When the aqueous cleavage of the Ge-O bond of GeH(GeH3)2-OH (a cluster model of germanium) by H2O2 (keeping its O-O bond) (3 further explicit waters, etchant at 1 mol/L, associative path) is calculated with r2SCAN-D4/SMD//B3LYP-D4 (remark: this method missed its lab check), the Gibbs free energy of association of the separated reactants into the reactant complex at 25 °C is 18.0 kJ mol⁻¹, the Gibbs energy change at 25 °C on going from the separated reactants to transition state 1 (Ge-O formation accompanied by 2 H transfers) is 79.3 kJ mol⁻¹, the free energy ΔG of the reaction intermediate referenced to infinitely separated reactants (adduct, 25 °C) is 78.1 kJ mol⁻¹, the Gibbs free energy of TS2 (Ge–O bond cleavage with 2 H transfers) relative to the separated reactants at 25 °C is 77.8 kJ mol⁻¹ and the product-complex free energy at 25 °C, referenced to the free reactants is 10.6 kJ mol⁻¹.
We ran ωB97M-V/C-PCM//B3LYP-D4 on the Si–Si cleavage step in silicon wet etching by aqueous HO2⁻ (cluster model Si(SiH3)F2-SiH3, no O–O cleavage) (3 additional explicit water molecules, 1 M etchant, associative mechanism) (remark: this method missed its lab check) and found that its Gibbs free energy of association of the separated reactants into the reactant complex at 25 °C is 11.5 kJ mol⁻¹, its free energy ΔG of the reaction intermediate referenced to infinitely separated reactants (adduct, 25 °C) is -58.7 kJ mol⁻¹, its Gibbs energy of the second transition state relative to the separated reactants (Si-O forms, Si-Si breaks and H transfer, 25 °C) is 6.0 kJ/mol and its product-complex free energy at 25 °C, referenced to the free reactants is -163.8 kJ mol⁻¹.
When the splitting of the silicon model compound Si(SiH3)F2-SiH3 at the Si-Si bond by HF in water (no further explicit waters, etchant at 1 mol/L, direct path with no adduct) is calculated with DLPNO-CCSD(T)/CBS//B3LYP-D4 plus ωB97M-V/SMD solvation (remark: this method missed its lab check), the Gibbs free energy of association of the separated reactants into the reactant complex at 25 °C is 21.5 kJ mol⁻¹, the Gibbs energy of the transition state relative to the separated reactants (Si-F forms, Si-Si breaks and H transfer, 25 °C) is 180.0 kJ/mol and the product-complex free energy at 25 °C, referenced to the free reactants is -127.9 kJ mol⁻¹.
We ran r2SCAN-D4/SMD//B3LYP-D4 on the aqueous cleavage of the Si-O bond of SiF3-OSO2OH (a cluster model of SiO2 in sulfuric acid) by water (helped by H3PO4) (3 additional explicit water molecules, 1 M etchant, associative mechanism) (remark: this method missed its lab check) and found that its Gibbs free energy of association of the separated reactants into the reactant complex at 25 °C is -53.0 kJ mol⁻¹, its Gibbs free energy of the first transition state (Si-O bond formation) relative to the separated reactants at 25 °C is -37.7 kJ mol⁻¹, its G(first intermediate, adduct) − G(separated reactants) at 25 °C is -61.2 kJ mol⁻¹, its relative free energy of TS2 at 25 °C (Si-O bond formation, separated reactants taken as zero) is -31.5 kJ mol⁻¹, its G_rel of intermediate 2 (adduct, 25 °C, reference: reactants at infinite separation) is -64.8 kJ mol⁻¹ and its Gibbs free energy of the third intermediate (adduct) relative to the separated reactants at 25 °C is -54.8 kJ mol⁻¹.
We ran DLPNO-CCSD(T)/CBS//B3LYP-D4 plus ωB97M-V/SMD solvation on the aqueous cleavage of the Si-Sb bond of SiH2(OH)-SbH2 (a cluster model of antimony-doped silicon) by F⁻ (3 additional explicit water molecules, 1 M etchant, associative mechanism) (remark: this method missed its lab check) and found that its Gibbs free energy of association of the separated reactants into the reactant complex at 25 °C is 23.9 kJ mol⁻¹, its Gibbs free energy of the first transition state (Si-F bond formation) relative to the separated reactants at 25 °C is 47.8 kJ mol⁻¹, its G(first intermediate, adduct) − G(separated reactants) at 25 °C is 15.2 kJ mol⁻¹, its Gibbs free energy of TS2 (Si–Sb bond cleavage) relative to the separated reactants at 25 °C is 25.7 kJ mol⁻¹, its free energy of intermediate 2, with the bond cleaved and a new group on the centre, relative to the isolated reactants at 25 °C is 5.2 kJ mol⁻¹ and its Gibbs free energy of TS3 (H transfer) relative to the separated reactants at 25 °C is 21.6 kJ mol⁻¹.
We ran PBE0-D3(BJ)/SMD//B3LYP-D4 on the aqueous cleavage of the Si-N bond of Si(CH3)(OH)2-NHSiH3 (a cluster model of SiCN) by water (3 further explicit waters, in pure water, associative path) (remark: this method missed its lab check) and found that its Gibbs free energy of association of the separated reactants into the reactant complex at 25 °C is 12.2 kJ mol⁻¹, its free energy ΔG of the reaction intermediate referenced to infinitely separated reactants (adduct, 25 °C) is 94.3 kJ mol⁻¹ and its product-complex free energy at 25 °C, referenced to the free reactants is -20.5 kJ mol⁻¹.
We ran DLPNO-CCSD(T)/CBS//B3LYP-D4 plus ωB97M-V/SMD solvation on the aqueous cleavage of the Si-Si bond of SiH2(OH)-SiH2SiH3 (a cluster model of silicon) by F⁻ (3 further explicit waters, etchant at 1 mol/L, associative path) (remark: this method missed its lab check) and found that its Gibbs free energy of association of the separated reactants into the reactant complex at 25 °C is 21.3 kJ mol⁻¹, its Gibbs free energy of the first transition state (Si-F bond formation) relative to the separated reactants at 25 °C is 53.1 kJ mol⁻¹, its G(first intermediate, adduct) − G(separated reactants) at 25 °C is 37.5 kJ mol⁻¹, its Gibbs energy change from the separated reactants to transition state 2 (Si–Si bond scission) at 25 °C is 53.5 kJ mol⁻¹, its free energy of intermediate 2, with the bond cleaved and a new group on the centre, relative to the isolated reactants at 25 °C is 39.1 kJ mol⁻¹ and its Gibbs free energy of TS3 (H transfer) relative to the separated reactants at 25 °C is 37.0 kJ mol⁻¹.
We ran r2SCAN-D4/SMD//B3LYP-D4 on the aqueous cleavage of the Y-O bond of YF2(H2O)-OY(OH)2(H2O) (a cluster model of Y2O3) by HF (3 further explicit waters, etchant at 1 mol/L, a path on which the metal first binds the new group) (remark: this method missed its lab check; includes the metal's uptake of water; the metal may hold too few waters; forms with a further bridge, which can be much lower, were left out) and found that its Gibbs free energy of association of the separated reactants into the reactant complex at 25 °C is -108.4 kJ mol⁻¹, its Gibbs free energy of the first transition state (Y-F bond formation) relative to the separated reactants at 25 °C is -88.1 kJ mol⁻¹, its Gibbs free energy at 25 °C of intermediate Int1 (after the metal binds a new ligand other than water, before bond cleavage) referenced to the infinitely separated reactants is -119.9 kJ mol⁻¹, its Gibbs energy of the 2nd intermediate with respect to the infinitely separated reactants at 25 °C (bond retained, new group other than water coordinated to the metal) is -83.1 kJ mol⁻¹, its Gibbs free energy of TS3 (Y-O bond cleavage) relative to the separated reactants at 25 °C is -80.6 kJ mol⁻¹ and its product-complex free energy at 25 °C, referenced to the free reactants is -93.3 kJ mol⁻¹.
We ran ωB97M-V/SMD//B3LYP-D4 on the aqueous cleavage of the Ge-Si bond of GeH3-SiH3 (a cluster model of SiGe) by HF2⁻ (3 further explicit waters, etchant at 1 mol/L, direct path with no adduct) (remark: this method missed its lab check) and found that its Gibbs free energy of association of the separated reactants into the reactant complex at 25 °C is 27.0 kJ mol⁻¹, its relative free energy of the TS (Ge-F formation, Ge-Si cleavage and H transfer, separated reactants = 0, 25 °C) is 161.9 kJ mol⁻¹ and its product-complex free energy at 25 °C, referenced to the free reactants is 10.1 kJ mol⁻¹.
We ran LC-ωPBE-D3(BJ)/SMD//B3LYP-D4 on the cleavage of the Ge–Si bond by aqueous HF2⁻ in the Ge(SiH3)2F-SiH3 cluster model of SiGe (direct mechanism with no adduct intermediate, 3 additional explicit waters, etchant concentration 1 mol/L) (remark: this method missed its lab check) and found that its Gibbs free energy of association of the separated reactants into the reactant complex at 25 °C is 19.4 kJ mol⁻¹, its Gibbs energy of the transition state relative to the separated reactants (Ge-F forms, Si-F forms, Ge-Si breaks and H transfer, 25 °C) is 160.3 kJ/mol and its product-complex free energy at 25 °C, referenced to the free reactants is -0.1 kJ mol⁻¹.
When the H3O⁺-assisted cleavage of the Si–N bond of Si(NHSiH3)(OH)2-NHSiH3 (a Si3N4 model cluster) by HF in water (with 3 extra water molecules treated explicitly, 1 mol L⁻¹ preassembled etchant, via an associative pathway) is calculated with r2SCAN-D4/SMD//B3LYP-D4 (remark: this method missed its lab check), the Gibbs free energy of association of the separated reactants into the reactant complex at 25 °C is 6.5 kJ mol⁻¹, the Gibbs free energy of the first transition state (Si-F bond formation) relative to the separated reactants at 25 °C is 28.6 kJ mol⁻¹, the G(first intermediate, adduct) − G(separated reactants) at 25 °C is -18.9 kJ mol⁻¹, the ΔG(separated reactants → TS2) at 25 °C (H transfer) is -3.6 kJ mol⁻¹, the G_rel of intermediate 2 (adduct, 25 °C, reference: reactants at infinite separation) is -42.0 kJ mol⁻¹ and the product-complex free energy at 25 °C, referenced to the free reactants is -65.0 kJ mol⁻¹.
We ran LC-ωPBE-D3(BJ)/SMD//B3LYP-D4 on HF2⁻-mediated Si–N bond breaking in the Si(NHSiH3)(NH2)2-NH2 cluster model of silicon nitride in water (3 additional explicit water molecules, 1 M etchant, associative mechanism) (remark: this method missed its lab check) and found that its Gibbs free energy of association of the separated reactants into the reactant complex at 25 °C is 14.8 kJ mol⁻¹, its Gibbs free energy of the first transition state (Si-F bond formation) relative to the separated reactants at 25 °C is 30.3 kJ mol⁻¹, its free energy ΔG of the reaction intermediate referenced to infinitely separated reactants (adduct, 25 °C) is -22.9 kJ mol⁻¹, its Gibbs free energy of TS2 (Si–N bond cleavage) relative to the separated reactants at 25 °C is -8.2 kJ mol⁻¹ and its product-complex free energy at 25 °C, referenced to the free reactants is -27.9 kJ mol⁻¹.
We ran ωB97M-V/C-PCM//B3LYP-D4 on the aqueous cleavage of the Si-Si bond of SiH(OH)-SiH2 in the ring SiH(OH)(SiH2)4 (a cluster model of amorphous silicon) by OH⁻ (3 further explicit waters, etchant at 1 mol/L, direct path with no adduct) (remark: this method missed its lab check) and found that its Gibbs free energy of association of the separated reactants into the reactant complex at 25 °C is -16.9 kJ mol⁻¹, its G(TS1) − G(separated reactants) for Si–O formation, Si–Si cleavage and H transfer at 25 °C is 59.0 kJ mol⁻¹, its Gibbs free energy of the intermediate (bond cleaved, new group on the central atom) relative to the separated reactants at 25 °C is -37.9 kJ mol⁻¹, its ΔG(separated reactants → TS2) at 25 °C (H transfer) is -25.3 kJ mol⁻¹ and its product-complex free energy at 25 °C, referenced to the free reactants is -111.1 kJ mol⁻¹.
We ran r2SCAN-D4/SMD//B3LYP-D4 on Ge–Ge bond rupture on HF2⁻ attack in aqueous medium (germanium represented by the cluster GeH2(GeH3)–GeH3) (direct mechanism with no adduct intermediate, 3 additional explicit waters, etchant concentration 1 mol/L) (remark: this method missed its lab check) and found that its Gibbs free energy of association of the separated reactants into the reactant complex at 25 °C is 28.5 kJ mol⁻¹, its Gibbs energy of the transition state relative to the separated reactants (Ge-F forms, Ge-Ge breaks and H transfer, 25 °C) is 145.4 kJ/mol and its product-complex free energy at 25 °C, referenced to the free reactants is 42.2 kJ mol⁻¹.
We ran LC-ωPBE-D3(BJ)/SMD//B3LYP-D4 on the aqueous cleavage of the Si-N bond of Si(NH2)3-NHSiH3 (a cluster model of silicon nitride) by HF (3 further explicit waters, etchant at 1 mol/L, associative path) (remark: this method missed its lab check) and found that its Gibbs free energy of association of the separated reactants into the reactant complex at 25 °C is -1.6 kJ mol⁻¹, its Gibbs free energy of the first transition state (Si-F bond formation) relative to the separated reactants at 25 °C is 8.5 kJ mol⁻¹, its G(first intermediate, adduct) − G(separated reactants) at 25 °C is -51.2 kJ mol⁻¹, its G_rel of intermediate 2 (adduct, 25 °C, reference: reactants at infinite separation) is 3.5 kJ mol⁻¹, its Gibbs free energy of TS3 (H transfer) relative to the separated reactants at 25 °C is 6.8 kJ mol⁻¹ and its Gibbs free energy of the third intermediate (adduct) relative to the separated reactants at 25 °C is -7.8 kJ mol⁻¹.
We ran PBE0-D3(BJ)/SMD//B3LYP-D4 on the splitting of the silicon model compound Si(SiH3)2(OH)-SiH3 at the Si-Si bond by NH3 in water (direct mechanism with no adduct intermediate, 3 additional explicit waters, etchant concentration 1 mol/L) (remark: this method missed its lab check) and found that its Gibbs free energy of association of the separated reactants into the reactant complex at 25 °C is 10.7 kJ mol⁻¹, its G_rel of the first TS (Si-N forming, Si-Si breaking) at 25 °C, referenced to the free reactants is 121.5 kJ mol⁻¹, its Gibbs free energy of the intermediate (bond cleaved, new group on the central atom) relative to the separated reactants at 25 °C is 105.8 kJ mol⁻¹, its ΔG(separated reactants → TS2) at 25 °C (H transfer) is 103.4 kJ mol⁻¹ and its product-complex free energy at 25 °C, referenced to the free reactants is -9.4 kJ mol⁻¹.
We ran ωB97M-V/SMD//B3LYP-D4 on the aqueous-phase hydrolysis of the Si-O linkage by H3O⁺ in the Si(OH)3-OSiH3 cluster representing SiO2 (1 further explicit water, etchant at 1 mol/L, associative path) (remark: this method missed its lab check; with so few waters the separated reactants lie too high, so the etchant seems too reactive) and found that its Gibbs free energy of association of the separated reactants into the reactant complex at 25 °C is 23.7 kJ mol⁻¹, its free energy ΔG of the reaction intermediate referenced to infinitely separated reactants (adduct, 25 °C) is 75.3 kJ mol⁻¹ and its product-complex free energy at 25 °C, referenced to the free reactants is 49.3 kJ mol⁻¹.
We ran PBE0-D3(BJ)/SMD//B3LYP-D4 on the aqueous cleavage of the Si-H bond of Si(OSiH3)(SiH3)(OH)-H (a cluster model of silicon with oxygen) by HF (3 additional explicit water molecules, 1 M etchant, associative mechanism) (remark: this method missed its lab check) and found that its Gibbs free energy of association of the separated reactants into the reactant complex at 25 °C is 15.6 kJ mol⁻¹, its Gibbs energy change at 25 °C on going from the separated reactants to transition state 1 (Si-F formation accompanied by 3 H transfers) is 56.7 kJ mol⁻¹, its free energy ΔG of the reaction intermediate referenced to infinitely separated reactants (adduct, 25 °C) is 24.0 kJ mol⁻¹, its G_TS2 − ΣG(isolated reactants) at 25 °C (cleavage of the Si–H bond accompanied by 3 H transfers) is 65.5 kJ mol⁻¹ and its product-complex free energy at 25 °C, referenced to the free reactants is -78.4 kJ mol⁻¹.
When the aqueous cleavage of the Si-C bond of Si(OH)3-CH3 (a cluster model of a low-k organosilicate) by water (3 further explicit waters, in pure water, associative path) is calculated with PBE0-D3(BJ)/SMD//B3LYP-D4 (remark: this method missed its lab check), the Gibbs free energy of association of the separated reactants into the reactant complex at 25 °C is 10.0 kJ mol⁻¹, the free energy ΔG of the reaction intermediate referenced to infinitely separated reactants (adduct, 25 °C) is 109.6 kJ mol⁻¹, the ΔG‡(TS2) with respect to the separated reactants for Si–C scission with H transfer at 25 °C is 201.1 kJ mol⁻¹ and the product-complex free energy at 25 °C, referenced to the free reactants is -71.3 kJ mol⁻¹.
When hydrolytic Si–N scission by liquid H2O in a Si(NH2)2(OH)-NH2 cluster representing silicon nitride (model with 3 extra explicit waters, reacting associatively in pure water) is calculated with ωB97M-V/SMD//B3LYP-D4 (remark: this method missed its lab check), the Gibbs free energy of association of the separated reactants into the reactant complex at 25 °C is 11.2 kJ mol⁻¹, the Gibbs energy change at 25 °C on going from the separated reactants to transition state 1 (Si-O formation accompanied by 2 H transfers) is 59.4 kJ mol⁻¹, the free energy ΔG of the reaction intermediate referenced to infinitely separated reactants (adduct, 25 °C) is -8.4 kJ mol⁻¹, the Gibbs free energy of TS2 (Si–N bond cleavage) relative to the separated reactants at 25 °C is -2.4 kJ mol⁻¹ and the product-complex free energy at 25 °C, referenced to the free reactants is -62.4 kJ mol⁻¹.
We ran ωB97M-V/C-PCM//B3LYP-D4 on the Ge–H bond-breaking reaction between the HF2⁻ anion and the Ge model cluster Ge(GeH3)(OH)2-H with water as solvent (3 additional explicit water molecules, 1 M etchant, associative mechanism) (remark: this method missed its lab check) and found that its Gibbs free energy of association of the separated reactants into the reactant complex at 25 °C is 17.8 kJ mol⁻¹, its Gibbs free energy of the first transition state (Ge-F bond formation) relative to the separated reactants at 25 °C is 44.5 kJ mol⁻¹, its free energy ΔG of the reaction intermediate referenced to infinitely separated reactants (adduct, 25 °C) is 36.5 kJ mol⁻¹, its ΔG_TS2 (Ge-H breaking + H transfer, T = 25 °C, relative to the free reactants) is 110.8 kJ mol⁻¹ and its product-complex free energy at 25 °C, referenced to the free reactants is -9.9 kJ mol⁻¹.
We ran ωB97M-V/SMD//B3LYP-D4 on the aqueous cleavage of the Si-O bond of Si(CH3)3-OSi(OH)3 (a cluster model of a silylated oxide or low-k film) by H2O2 (keeping its O-O bond) (3 additional explicit water molecules, 1 M etchant, associative mechanism) (remark: this method missed its lab check) and found that its Gibbs free energy of association of the separated reactants into the reactant complex at 25 °C is 18.0 kJ mol⁻¹, its free energy ΔG of the reaction intermediate referenced to infinitely separated reactants (adduct, 25 °C) is 136.7 kJ mol⁻¹ and its product-complex free energy at 25 °C, referenced to the free reactants is 37.6 kJ mol⁻¹.
When the aqueous cleavage of the Si-Si bond of SiF-Si under the dimer of a nine-atom cage cut from Si(100) and capped with H (a cluster model of silicon) by F⁻ (3 additional explicit water molecules, 1 M etchant, associative mechanism) is calculated with PBE0-D3(BJ)/SMD//B3LYP-D4 (remark: this method missed its lab check), the Gibbs free energy of association of the separated reactants into the reactant complex at 25 °C is 36.0 kJ mol⁻¹, the G(first intermediate, adduct) − G(separated reactants) at 25 °C is 24.7 kJ mol⁻¹, the free energy of intermediate 2, with the bond cleaved and a new group on the centre, relative to the isolated reactants at 25 °C is 60.7 kJ mol⁻¹, the ΔG(isolated reactants → IM3) at 25 °C (bond broken and new group on the center in IM3) is 70.1 kJ mol⁻¹, the relative Gibbs energy of TS4 (hydrogen transfer, 25 °C, separated reactants taken as zero) is 69.0 kJ mol⁻¹ and the product-complex free energy at 25 °C, referenced to the free reactants is -54.9 kJ mol⁻¹.
When the aqueous oxidation of the Ge-Si bond of GeH-Si at a corner of a ten-atom cage cut from silicon and capped with H, as on a (111) face, with Si elsewhere (a cluster model of SiGe) by H2O2 (3 further explicit waters, etchant at 1 mol/L, multistep oxidation) is calculated with r2SCAN-D4/SMD//B3LYP-D4 (remark: this method missed its lab check), the Gibbs free energy of association of the separated reactants into the reactant complex at 25 °C is 27.2 kJ mol⁻¹, the ΔG(INT) vs. separated reactants (bond intact, 25 °C) is 79.9 kJ mol⁻¹, the Gibbs energy of the second transition state relative to the separated reactants (Ge-O forms, Ge-Si breaks, O-O breaks and 2 H transfers, 25 °C) is 80.6 kJ/mol and the product-complex free energy at 25 °C, referenced to the free reactants is -368.2 kJ mol⁻¹.